Relaxed structures from a DFT study of the reaction Zn-O-H* + Ti(OMe)4 → Zn-O-Ti(OMe)3* + MeOH (next cycle's ligand exchange; following O-H* + ZnMe2 → O-ZnMe* + CH4 and then O-ZnMe* + H2O → O-Zn(OH)* + CH4; the grafted Zn is bonded to one O and one OH of the surface) on α-cristobalite SiO2(101) with 4.9 single silanols per nm²

They can include metastable forms, forms that only their symmetry keeps from distorting, and reference structures, such as a clean host or a free molecule. Many lattices were held, and may come from another functional. Learned potentials proposed many of the starting structures, and made any amorphous part.

A slab (3 C, 24 H, 68 O, 32 Si, 1 Ti and 1 Zn atoms), relaxed in r2SCAN+rVV10 with the first 40 atoms held:
129
Lattice="12.8567 0 0 -2.0524 12.6918 0 0 0 27.5" pbc="T T F"
H 7.08 2.814 6
H 3.353 5.987 6
H -0.375 9.16 6
H 8.755 12.333 6
H 1.73 0.184 6.474
H 10.859 3.357 6.474
H 7.132 6.53 6.474
H 3.405 9.703 6.474
O 5.86 1.102 7.332
O 2.133 4.275 7.332
O 11.262 7.448 7.332
O 7.535 10.621 7.332
Si 6.589 2.542 7.355
Si 2.862 5.715 7.355
Si -0.866 8.888 7.355
Si 8.264 12.061 7.355
Si 2.254 0.294 7.843
O 9.266 0.518 7.774
Si 11.383 3.467 7.843
O 5.539 3.691 7.774
Si 7.656 6.64 7.843
O 1.812 6.864 7.774
Si 3.929 9.813 7.843
O 10.942 10.037 7.774
O 0 2.816 7.898
O 9.129 5.989 7.898
O 5.402 9.162 7.898
O 1.675 12.335 7.898
Si 5.232 0.017 8.345
O 2.383 1.84 8.29
Si 1.505 3.19 8.345
O 11.512 5.013 8.29
Si 10.634 6.363 8.345
O 7.785 8.186 8.29
Si 6.907 9.536 8.345
O 4.058 11.358 8.29
O 7.806 2.577 8.414
O 4.078 5.75 8.414
O 0.351 8.923 8.414
O 9.48 12.096 8.414
Si 9.109 1.72 8.854
O 10.408 2.678 8.867
Si 5.378 4.894 8.856
O 6.681 5.849 8.864
Si 1.65 8.063 8.853
O 2.954 9.02 8.865
Si 10.777 11.236 8.853
O -0.776 12.191 8.866
O 5.227 0.648 9.838
O 1.518 3.837 9.819
O 10.66 7.011 9.821
O 6.944 10.183 9.821
O 1.461 7.459 10.338
O 10.538 10.652 10.338
O 8.943 1.149 10.361
O 5.197 4.341 10.364
O 9.203 5.343 11.225
O 5.46 8.521 11.211
Si 4.535 0.423 11.283
O 0.091 2.162 11.254
Si 0.855 3.593 11.263
Si 9.984 6.763 11.257
Si 6.267 9.922 11.251
O 1.695 11.71 11.271
O -0.181 4.793 11.589
O 8.954 7.963 11.589
O 5.248 11.137 11.581
O 3.579 1.665 11.658
Si 9.424 1.373 11.894
Si 5.666 4.56 11.901
Si 1.926 7.706 11.871
Si 11.058 10.837 11.863
O -0.343 10.182 12.033
O 3.401 7.095 12.135
O 10.887 0.769 12.185
O 7.138 3.947 12.152
O 2.052 9.272 12.203
O -1.664 12.403 12.237
O 9.509 2.935 12.278
O 5.792 6.13 12.281
O 5.73 0.415 12.405
Si 12.455 1.108 12.394
O 2.016 3.65 12.38
Si 8.686 4.321 12.379
O 11.136 6.784 12.393
Si 4.939 7.496 12.365
O 7.406 9.944 12.398
Si 1.176 10.632 12.399
Si -0.394 5.921 12.736
Si 8.734 9.078 12.745
Si 5.034 12.287 12.683
O 8.351 0.574 12.825
Si 3.333 2.804 12.801
O 0.878 6.916 12.824
O 10 10.076 12.835
O 4.616 3.794 12.855
O 8.929 5.022 13.833
O 5.167 8.238 13.811
O -0.123 1.761 13.86
O 1.332 11.219 13.857
H 0.806 1.759 14.149
O 4.7 11.536 14.138
O 2.952 2.177 14.233
H 9.841 4.982 14.16
O -0.746 5.206 14.159
H 6.067 8.161 14.161
O 8.379 8.345 14.158
H 4.99 10.613 14.224
H 8.726 7.453 14.289
H -0.31 4.368 14.354
H 3.638 1.735 14.808
Zn 2.768 11.872 14.801
O 4.683 0.896 15.722
H -0.372 12.484 15.663
H 2.849 9.045 16.57
H 1.22 9.762 16.609
C 1.41 0.088 16.685
H 0.954 1.083 16.661
O 2.809 11.102 16.709
C 2.234 9.833 17.015
H -1.379 12.069 17.071
Ti 4.318 0.168 17.278
O 2.538 0.099 17.539
H 2.202 9.686 18.099
H 6.526 2.366 18.151
O 5.213 0.853 18.687
C 6.27 1.725 19.003
H 7.158 1.152 19.29
H 5.981 2.362 19.846

A slab (3 C, 24 H, 68 O, 32 Si, 1 Ti and 1 Zn atoms), relaxed in r2SCAN+rVV10 with the first 40 atoms held:
129
Lattice="12.8567 0 0 -2.0524 12.6918 0 0 0 27.5" pbc="T T F"
H 7.08 2.814 6
H 3.353 5.987 6
H -0.375 9.16 6
H 8.755 12.333 6
H 1.73 0.184 6.474
H 10.859 3.357 6.474
H 7.132 6.53 6.474
H 3.405 9.703 6.474
O 5.86 1.102 7.332
O 2.133 4.275 7.332
O 11.262 7.448 7.332
O 7.535 10.621 7.332
Si 6.589 2.542 7.355
Si 2.862 5.715 7.355
Si -0.866 8.888 7.355
Si 8.264 12.061 7.355
Si 2.254 0.294 7.843
O 9.266 0.518 7.774
Si 11.383 3.467 7.843
O 5.539 3.691 7.774
Si 7.656 6.64 7.843
O 1.812 6.864 7.774
Si 3.929 9.813 7.843
O 10.942 10.037 7.774
O 0 2.816 7.898
O 9.129 5.989 7.898
O 5.402 9.162 7.898
O 1.675 12.335 7.898
Si 5.232 0.017 8.345
O 2.383 1.84 8.29
Si 1.505 3.19 8.345
O 11.512 5.013 8.29
Si 10.634 6.363 8.345
O 7.785 8.186 8.29
Si 6.907 9.536 8.345
O 4.058 11.358 8.29
O 7.806 2.577 8.414
O 4.078 5.75 8.414
O 0.351 8.923 8.414
O 9.48 12.096 8.414
Si 9.109 1.72 8.852
O 10.408 2.678 8.867
Si 5.379 4.895 8.856
O 6.682 5.85 8.865
Si 1.65 8.064 8.853
O 2.954 9.02 8.865
Si 10.779 11.236 8.855
O -0.776 12.193 8.866
O 5.212 0.64 9.84
O 1.519 3.842 9.816
O 10.65 7.008 9.823
O 6.952 10.187 9.817
O 1.46 7.465 10.341
O 10.563 10.653 10.344
O 8.936 1.146 10.356
O 5.204 4.345 10.366
O 0.071 2.181 11.245
O 9.187 5.358 11.248
O 5.442 8.538 11.196
Si 6.252 9.937 11.237
Si 4.534 0.442 11.296
Si 0.843 3.607 11.257
Si 9.974 6.776 11.263
O 1.682 11.735 11.333
O 5.234 11.157 11.541
O -0.19 4.812 11.574
O 8.951 7.984 11.592
O 3.584 1.694 11.655
Si 9.413 1.371 11.889
Si 5.66 4.579 11.906
Si 1.919 7.715 11.875
Si 11.06 10.857 11.876
O 3.395 7.105 12.142
O -0.346 10.207 12.098
O 10.879 0.775 12.18
O 7.125 3.961 12.183
O 2.045 9.28 12.209
O -1.667 12.428 12.231
O 9.491 2.935 12.272
O 5.791 6.152 12.272
O 5.741 0.444 12.399
Si 12.443 1.126 12.386
O 1.997 3.66 12.382
Si 8.678 4.324 12.395
O 11.128 6.798 12.397
Si 4.932 7.515 12.356
O 7.383 9.959 12.393
Si 1.182 10.64 12.452
Si -0.402 5.93 12.731
Si 8.719 9.105 12.741
Si 5.025 12.285 12.671
O 8.349 0.566 12.822
Si 3.324 2.828 12.799
O 0.87 6.923 12.826
O 9.98 10.108 12.833
O 4.596 3.832 12.858
O 5.169 8.268 13.797
O -0.144 1.787 13.851
O 8.939 4.996 13.859
O 1.368 11.181 13.927
O -0.756 5.198 14.146
H 6.078 8.205 14.131
H 4.941 10.551 14.118
O 4.708 11.495 14.101
H 0.777 1.76 14.159
O 2.957 2.198 14.233
H 9.863 4.981 14.156
O 8.353 8.38 14.156
H -0.329 4.351 14.325
H 8.743 7.514 14.324
H 3.682 1.786 14.779
Zn 2.736 11.884 14.895
H 7.87 2.073 15.239
O 4.877 1.027 15.561
H 9.037 0.817 15.714
C 8.373 1.602 16.092
H 8.975 2.356 16.609
H 3.908 9.413 16.597
H 5.293 10.523 16.786
O 3.41 11.41 16.763
Ti 5.694 0.613 17.049
O 7.437 1.05 16.991
C 4.262 10.32 17.097
H 3.002 2.035 18.029
H 4.246 10.153 18.177
O 4.857 1.243 18.518
C 3.654 1.866 18.895
H 3.869 2.831 19.366
H 3.122 1.238 19.616

A slab (3 C, 24 H, 68 O, 32 Si, 1 Ti and 1 Zn atoms), relaxed in r2SCAN+rVV10 with the first 40 atoms held:
129
Lattice="12.8567 0 0 -2.0524 12.6918 0 0 0 27.5" pbc="T T F"
H 7.08 2.814 6
H 3.353 5.987 6
H -0.375 9.16 6
H 8.755 12.333 6
H 1.73 0.184 6.474
H 10.859 3.357 6.474
H 7.132 6.53 6.474
H 3.405 9.703 6.474
O 5.86 1.102 7.332
O 2.133 4.275 7.332
O 11.262 7.448 7.332
O 7.535 10.621 7.332
Si 6.589 2.542 7.355
Si 2.862 5.715 7.355
Si -0.866 8.888 7.355
Si 8.264 12.061 7.355
Si 2.254 0.294 7.843
O 9.266 0.518 7.774
Si 11.383 3.467 7.843
O 5.539 3.691 7.774
Si 7.656 6.64 7.843
O 1.812 6.864 7.774
Si 3.929 9.813 7.843
O 10.942 10.037 7.774
O 0 2.816 7.898
O 9.129 5.989 7.898
O 5.402 9.162 7.898
O 1.675 12.335 7.898
Si 5.232 0.017 8.345
O 2.383 1.84 8.29
Si 1.505 3.19 8.345
O 11.512 5.013 8.29
Si 10.634 6.363 8.345
O 7.785 8.186 8.29
Si 6.907 9.536 8.345
O 4.058 11.358 8.29
O 7.806 2.577 8.414
O 4.078 5.75 8.414
O 0.351 8.923 8.414
O 9.48 12.096 8.414
Si 9.109 1.72 8.852
O 10.408 2.678 8.867
Si 5.379 4.895 8.856
O 6.682 5.85 8.865
Si 1.65 8.064 8.853
O 2.954 9.02 8.865
Si 10.778 11.236 8.854
O -0.776 12.193 8.866
O 5.214 0.641 9.84
O 1.521 3.837 9.82
O 10.651 7.008 9.823
O 6.953 10.187 9.817
O 1.46 7.464 10.34
O 10.559 10.653 10.343
O 8.934 1.145 10.356
O 5.204 4.344 10.366
O 0.07 2.178 11.249
O 9.191 5.353 11.245
O 5.445 8.535 11.195
Si 6.254 9.935 11.237
Si 4.534 0.438 11.294
Si 0.846 3.602 11.261
Si 9.976 6.772 11.263
O 1.682 11.732 11.323
O 5.236 11.154 11.541
O -0.183 4.809 11.578
O 8.952 7.978 11.594
O 3.586 1.691 11.654
Si 9.412 1.368 11.889
Si 5.662 4.577 11.904
Si 1.921 7.714 11.875
Si 11.059 10.854 11.874
O 3.396 7.104 12.141
O -0.347 10.202 12.088
O 10.876 0.769 12.177
O 7.127 3.958 12.179
O 2.047 9.279 12.208
O -1.668 12.424 12.233
O 9.493 2.931 12.273
O 5.793 6.15 12.272
O 5.739 0.437 12.399
Si 12.44 1.121 12.388
O 1.997 3.649 12.389
Si 8.68 4.321 12.393
O 11.13 6.794 12.397
Si 4.934 7.513 12.355
O 7.385 9.956 12.392
Si 1.18 10.639 12.443
Si -0.399 5.929 12.733
Si 8.72 9.101 12.741
Si 5.025 12.28 12.671
O 8.347 0.565 12.823
Si 3.329 2.821 12.803
O 0.872 6.923 12.826
O 9.981 10.102 12.832
O 4.598 3.829 12.857
O 5.169 8.267 13.796
O -0.154 1.779 13.855
O 8.938 4.996 13.856
O 1.361 11.185 13.916
H 6.077 8.203 14.133
H 4.942 10.545 14.117
O 4.709 11.489 14.101
H 0.763 1.743 14.173
O 2.976 2.188 14.239
H 9.861 4.98 14.156
O -0.752 5.2 14.15
O 8.352 8.379 14.158
H -0.319 4.358 14.333
H 8.742 7.513 14.328
H 3.705 1.784 14.785
Zn 2.732 11.879 14.886
H 7.996 2.003 15.292
O 4.906 1.013 15.572
H 9.079 0.666 15.744
C 8.457 1.478 16.137
H 3.774 9.355 16.58
H 9.095 2.179 16.684
H 5.212 10.381 16.829
O 3.386 11.374 16.751
O 7.477 0.958 17.007
Ti 5.724 0.566 17.053
C 4.161 10.235 17.102
H 3.119 2.136 18.145
H 4.098 10.059 18.18
O 4.92 1.188 18.541
C 3.728 1.785 18.987
H 3.143 1.063 19.566
H 3.963 2.639 19.631

A slab (3 C, 24 H, 68 O, 32 Si, 1 Ti and 1 Zn atoms), relaxed in r2SCAN+rVV10 with the first 40 atoms held:
129
Lattice="12.8567 0 0 -2.0524 12.6918 0 0 0 27.5" pbc="T T F"
H 7.08 2.814 6
H 3.353 5.987 6
H -0.375 9.16 6
H 8.755 12.333 6
H 1.73 0.184 6.474
H 10.859 3.357 6.474
H 7.132 6.53 6.474
H 3.405 9.703 6.474
O 5.86 1.102 7.332
O 2.133 4.275 7.332
O 11.262 7.448 7.332
O 7.535 10.621 7.332
Si 6.589 2.542 7.355
Si 2.862 5.715 7.355
Si -0.866 8.888 7.355
Si 8.264 12.061 7.355
Si 2.254 0.294 7.843
O 9.266 0.518 7.774
Si 11.383 3.467 7.843
O 5.539 3.691 7.774
Si 7.656 6.64 7.843
O 1.812 6.864 7.774
Si 3.929 9.813 7.843
O 10.942 10.037 7.774
O 0 2.816 7.898
O 9.129 5.989 7.898
O 5.402 9.162 7.898
O 1.675 12.335 7.898
Si 5.232 0.017 8.345
O 2.383 1.84 8.29
Si 1.505 3.19 8.345
O 11.512 5.013 8.29
Si 10.634 6.363 8.345
O 7.785 8.186 8.29
Si 6.907 9.536 8.345
O 4.058 11.358 8.29
O 7.806 2.577 8.414
O 4.078 5.75 8.414
O 0.351 8.923 8.414
O 9.48 12.096 8.414
Si 9.11 1.722 8.849
O 10.409 2.679 8.867
Si 5.379 4.892 8.851
O 6.68 5.851 8.865
Si 1.65 8.063 8.854
O 2.954 9.02 8.865
Si 10.778 11.236 8.854
O -0.775 12.193 8.867
O 5.221 0.656 9.83
O 1.532 3.831 9.824
O 10.665 7.022 9.816
O 6.911 10.173 9.83
O 5.206 4.295 10.341
O 1.46 7.462 10.341
O 10.554 10.66 10.345
O 8.946 1.153 10.356
O 9.18 5.382 11.214
Si 4.54 0.431 11.277
O 0.091 2.172 11.257
Si 0.868 3.595 11.269
Si 9.984 6.789 11.252
O 5.439 8.568 11.302
Si 6.256 9.96 11.286
O 1.709 11.712 11.289
O 3.568 1.665 11.646
O -0.163 4.799 11.588
O 8.973 8 11.588
O 5.267 11.2 11.616
Si 9.441 1.409 11.876
Si 5.684 4.546 11.869
Si 1.935 7.7 11.874
Si 11.075 10.852 11.87
O 7.154 3.93 12.145
O 3.399 7.065 12.13
O -0.329 10.197 12.054
O 10.89 0.775 12.175
O 9.559 2.977 12.23
O 5.811 6.121 12.186
O 2.062 9.265 12.212
O -1.649 12.421 12.239
O 5.733 0.45 12.388
Si 12.455 1.115 12.39
O 2.016 3.631 12.405
Si 8.696 4.337 12.359
O 11.136 6.784 12.389
Si 4.937 7.466 12.39
O 7.428 9.983 12.401
Si 1.197 10.629 12.412
Si -0.391 5.926 12.731
Si 8.746 9.111 12.748
Si 5.052 12.358 12.712
O 8.36 0.669 12.837
Si 3.354 2.802 12.794
O 4.631 3.798 12.837
O 0.876 6.922 12.829
O 10.016 10.105 12.848
O 8.941 5.018 13.824
O -0.152 1.768 13.865
O 5.133 8.04 13.896
O 1.353 11.207 13.88
H 9.865 5.014 14.12
H 0.763 1.727 14.186
O 3.033 2.171 14.244
O -0.75 5.199 14.15
H 6.048 8.192 14.17
O 8.405 8.373 14.162
O 4.789 11.686 14.194
H -0.336 4.343 14.316
H 8.721 7.468 14.268
H 3.763 1.804 14.797
Zn 2.746 11.879 14.816
H 5.313 12.095 14.943
O 5 0.968 15.659
H 9.268 1.505 15.754
H 7.702 12.518 16.076
O 7.752 0.225 16.325
H 4.754 9.823 16.297
C 9.102 0.642 16.404
O 3.33 11.275 16.725
Ti 6.015 0.368 16.932
H 3.209 9.233 16.948
C 3.956 10.028 17.018
H 9.361 0.908 17.433
H 4.372 10.04 18.03
O 5.792 1.141 18.534
H 4.514 2.762 18.687
C 5.035 2.033 19.316
H 4.296 1.479 19.902
H 5.697 2.569 20.003
